Simulation summary

compound  space group  method  remark  magnetic moment [μ_B/atom]
Br₅I₃V₄  No. 8  BEEF-vdW  not the ground state  1.00